First-principles data

[PET-MAD-S 1.6 (machine-learned potential)] Hf2ZnGa in P4/mmm: volume = 17.9 Å³/atom